DFT results

compound & symmetry & case & method & remark & result \\
\hline
hafnium oxide & Pca2$_1$, No. 29 & titanium atom occupying a hafnium lattice site neighboring an oxygen monovacancy (Ti$_{\mathrm{Hf}}$–V$_{\mathrm{O}}$), in its lowest form at each charge & DD-r2SCAN & its two charges lie on unlike sites or axes; not checked against measurements & transition level above valence band (+2/+1) 3.68 eV; pressure coefficient of the transition level's height above the valence band (+2/+1) 12 meV/GPa; pressure coefficient of the transition level's depth below the conduction band (+2/+1) -1 meV/GPa \\
first transition state in the aqueous cleavage of the Si-N bond of SiH-NH at a corner of the cage Si4(NH)6, whose other corners bear H (a cluster model of silicon nitride) by HF2⁻ & - & 3 further explicit waters, etchant at 1 mol/L, associative path; at this point: Si-F forms & ωB97M-V/SMD//B3LYP-D4 & - & Si-N Wiberg bond order (bond to the leaving group) 0.59; intrinsic atomic orbital charge on the central Si 1.47 e; intrinsic atomic orbital charge on the leaving N -0.98 e; Si-F Wiberg bond order (forming bond) 0.14 \\
the reaction SiBr3CH3* → SiBr3* + CH3* on Mo(110) & - & - & RPBE//rev-vdW-DF2 & not checked against measurements & reaction energy (each species adsorbed separately) -0.39 eV \\
an interstitial H2 molecule in amorphous In-Zn oxide (In:Zn = 1:1) & - & mean over sites beside voids, Fermi level at the conduction band minimum, against H2 gas & HSE06 (relaxed in HSE06) & a learned potential made the glass; not checked against measurements & formation energy (charge 0, where H2 stays whole) 0.29 eV \\
Cl dopant at the O site of amorphous In-Ga-O with cation ratio In:Ga = 1:5 & - & at an O site originally bonded to Ga at 1.85 Å, Ga at 1.86 Å, In at 2.18 Å, Fermi level at the conduction band minimum, against ½Cl2 and ½O2 & r²SCAN & a learned potential made the glass; not checked against measurements; one site in one model & formation energy (charge +1) 2.02 eV \\
Ru(0001), with a full layer of H in fcc hollows & - & surface Ru atom (bonded to 2 H and 9 Ru; level with the adsorbate-free surface's top heavy atom; one of 3 alike) beside reacted 1,3-dimethylimidazol-2-ylidene (turned into C5H9N2 (with H from the slab, with no bond to the surface)), coverage 0.99 per nm² & RPBE ΔSCF on r2SCAN+rVV10 geometries & its lab check passed, but had no case like this; other products may be lower & core-level Ru 3d5/2 binding energy (from the Fermi level, calibrated to one measured line) 279.74 eV; core-level Ru 3d5/2 binding-energy shift (relative to the substrate's own line) -0.26 eV \\
a-SiO$_2$ with an OH site density of 4.1 sites/nm² & - & tris(acetylacetonato)ruthenium adsorbed on a full inhibitor layer of bis(dimethylamino)dimethylsilane (bound by SiMe2(NMe2)2 + H* → SiC4H12N* + C2H7N; 2.1 per nm²), less one molecule per cell,, 1.45 nm² cell & r2SCAN+rVV10 & one patch of a glass that a learned potential made; the reference layer relaxed to a lower form; the slab has a lower form & shortest distance from the molecule's O to the surface's H 1.69 Å; height of the precursor's Ru above the undisturbed layer's top heavy atom -0.1 Å; net Bader charge of the adsorbed molecule 0.03 e \\
HCl-mediated Si–N bond cleavage in the SiF$_3$-N(SiH$_3$)$_2$ cluster model of SiN_x in water & - & 3 further explicit waters, etchant at 1 mol/L, its parts already together, an alternative to the lowest path found, associative path & LC-ωPBE-D3(BJ)/SMD//B3LYP-D4 & this method missed its lab check; ωB97M-V's Si-N barriers are far below those from measured etch rates & Gibbs energy barrier at 25 °C (largest rise from the reactants or any minimum reached first) 48.9 kJ/mol \\
gas-phase dissociation Hthd⁻ → (CH3)3CCCHC(O)C(CH3)3 + OH⁻ & - & parent molecule: 2,2,6,6-tetramethyl-3,5-heptanedione (enol) & ωB97M-V//ωB97X-D3(BJ) & not checked against measurements; more diffuse functions might bind the anion more; the ion is at best metastable; a dipole-bound anion wouldn't show in this basis & dissociation energy at 0 K 3.47 eV \\
aqueous cleavage of the Ge-Si bond of Ge(OSiH3)2(SiH3)-SiH3 (a cluster model of SiGe under its native oxide) by water & - & 3 further explicit waters, in pure water, direct path with no adduct & r2SCAN-D4/SMD//B3LYP-D4 & this method missed its lab check; ωB97M-V's barriers for Ge and SiGe are far above those from measured etch rates & Gibbs energy barrier at 25 °C (largest rise from the reactants or any minimum reached first) 149.2 kJ/mol; log10 of the Eyring rate per bond in s⁻¹ (25 °C, in pure water) -13.3 \\
a-Si$_3$N$_4$ with 4.3 NH$_2$/nm² and 4.3 NH/nm² & - & O atom (in CH3O3S; bonded to S, and to Si of the surface) of reacted MeSO3H (split into CH3O3S (on Si) and H (on N)), coverage 0.86 per nm² & r2SCAN+rVV10 & one small patch, and a learned potential made the glass; the surface is metastable, as it has a lower form; other products may be lower & bond length O-S 1.56 Å; bond length O-Si (to the surface) 1.72 Å; height above the adsorbate-free surface's top heavy atom 0.0 Å \\
gaseous CuCl(OH2) & - & name: aquachlorocopper & ωB97X-D3(BJ) & - & Hirshfeld charge on the Cu atom 0.27 e; Hirshfeld charge on the Cl atom -0.47 e; Hirshfeld charge on the aqua ligand 0.20 e \\
abstraction reaction SiBr$_4$ + SiCl$_3$ → SiBr$_3$ + SiBrCl$_3$ in the gas phase & - & - & transition-state theory with Eckart tunneling on PW6B95-D3(BJ)//ωB97X-D3(BJ) & - & log10 of the rate constant in cm³ molecule⁻¹ s⁻¹ (100 °C, high-pressure limit) -17.5; log10 of the rate constant in cm³ molecule⁻¹ s⁻¹ (200 °C, high-pressure limit) -16.8; log10 of the rate constant in cm³ molecule⁻¹ s⁻¹ (300 °C, high-pressure limit) -16.4; log10 of the rate constant in cm³ molecule⁻¹ s⁻¹ (400 °C, high-pressure limit) -16.1 \\
dissociative splitting of O$_2$(ads) to 2 O(ads) over Si-terminated Mo$_3$Si (110) & - & - & rev-vdW-DF2 & it probably has a faster way to split & O-O distance in the transition state (breaking bond) 1.61 Å; magnitude of the transition state's imaginary frequency (rigid slab) 444 cm-1; net Bader charge on the adsorbate in the transition state -1.42 e; zero-point correction to the forward barrier -0.03 eV \\
InGaZnO$_4$ (amorphous) & - & Ga atom (bonded to 4 O; 2.61 Å from the defect) at interstitial H (charge -1; as H on metal; nearest metals In at 1.9 Å, In at 2.2 Å, Ga at 2.6 Å, Ga at 2.6 Å and Zn at 2.8 Å) & HSE06 on r2SCAN geometries & such values missed their lab check; a learned potential made the glass; usually not the lowest form at this charge & quadrupole coupling C_Q of ⁷¹Ga -15.6 MHz \\
a-Hf$_{0.5}$Zr$_{0.5}$O$_2$/a-SiO$_2$ stack & - & mean line of the regular Zr atoms inside the amorphous Hf0.5Zr0.5O2 in a stack & PBEsol on HSE06 geometries & one small model of the interface & standard deviation over atoms of the initial-state Zr 3d shift 0.23 eV \\
Zn and Zr co-doped wurtzite GaN (8.33% and 8.33% of cation sites, respectively) & - & (0001) film at -2% biaxial strain, one quasi-random Ga40Zn4Zr4N48 cell & r2SCAN+rVV10 & - & mean Bader charge of Ga 1.66 e; mean Bader charge of Zn 1.12 e; mean Bader charge of Zr 2.28 e; mean Bader charge of N -1.67 e \\
Ti(HCl)(NH$_2$) on N/Ti-terminated TiN(100) & - & - & rev-vdW-DF2 & some starts fell apart, so it may be short-lived & shortest bond from adsorbate Ti to surface N 1.90 Å; shortest bond from adsorbate Ti to surface Ti 2.83 Å; shortest bond from adsorbate N to surface Ti 2.23 Å; Ti-Cl bond length within the adsorbate 2.39 Å; Cl-H bond length within the adsorbate 1.48 Å; Ti-N bond length within the adsorbate 2.02 Å \\
amorphous In-Ga-Zn oxide (In:Ga:Zn = 2:3:1) & - & O atom (bonded to 2 Ga and 1 Zn; 2.45 Å from the defect) at an O vacancy holding two H (charge +2; as one H on metal and a hydroxyl; the missing O was bonded to 1 In and 2 Ga; nearest metals Ga at 2.0 Å, In at 2.0 Å, Ga at 2.5 Å, Zn at 3.5 Å and Ga at 3.5 Å) & r²SCAN & such values missed their lab check; a learned potential made the glass & quadrupole coupling C_Q of ¹⁷O 5.19 MHz; field-gradient asymmetry η 0.40 \\
gaseous Se(OH)(OMe)⁻ & - & doublet, anion of: hydroxo(methoxo)selenium & ωB97X-D3(BJ) & - & Hirshfeld charge on the Se atom -0.17 e; Hirshfeld charge on the hydroxo ligand -0.37 e; Hirshfeld charge on the methoxo ligand -0.46 e; Hirshfeld spin population on the Se atom 0.69; Hirshfeld spin population on the hydroxo ligand 0.15; Hirshfeld spin population on the methoxo ligand 0.16 \\
gas-phase ion-pair formation e⁻ + MoCp2Br2 → MoCpBr2⁺ + Cp⁻ + e⁻ & - & - & ωB97M-V//ωB97X-D3(BJ) & not checked against measurements & thermochemical threshold energy at 0 K 8.23 eV \\
porous organosilica glass (SiCOH) with Me/Si = 2/3 (simulation cell: Si$_{27}$C$_{18}$O$_{45}$H$_{54}$) & - & one H2 molecule, at one cell's bottleneck, centred 2.85 Å from the nearest atom of the undisturbed glass, closest contact H to H 2.73 Å & transition-state theory on r2SCAN+rVV10 & not checked against measurements; the glass is a bond-switching model; may be far too high, as there is hardly a barrier; the gas only turns or shifts at the saddle; a lower path may be missing; the top is approximate, as no saddle converged; uncertain by an order of magnitude or more; a real film may be far more permeable & log10 of the permeability in mol/(m s Pa) (that cell's, dilute gas, 25 °C) -11.3; log10 of the permeability in mol/(m s Pa) (that cell's, dilute gas, 200 °C) -11.2; log10 of the permeability in mol/(m s Pa) (that cell's, dilute gas, 400 °C) -11.1 \\
a-In–Ga–Zn–O with cation ratio In:Ga:Zn = 3:1:2 & - & O atom (bonded to 1 In and 4 Zn; 2.91 Å from the defect) at an O vacancy holding two H (charge +2; as one H on metal and a hydroxyl; the missing O was bonded to 2 In, 1 Ga and 1 Zn; nearest metals In at 2.0 Å, In at 2.2 Å, Ga at 2.2 Å, Zn at 2.9 Å and Ga at 3.4 Å) & r²SCAN & such values missed their lab check; a learned potential made the glass & quadrupole coupling C_Q of ¹⁷O 1.53 MHz; field-gradient asymmetry η 0.19 \\
gaseous ZnH(iPr) & - & name: hydrido(isopropyl)zinc & binary-encounter-Bethe (BEB) theory on Hartree-Fock orbitals with an ωB97M-V threshold & not checked against measurements & total electron-impact ionization cross section at 10 eV 0.184 Å²; total electron-impact ionization cross section at 12 eV 0.551 Å²; total electron-impact ionization cross section at 15 eV 1.71 Å²; total electron-impact ionization cross section at 20 eV 4.24 Å²; total electron-impact ionization cross section at 30 eV 7.86 Å²; total electron-impact ionization cross section at 50 eV 10.9 Å² \\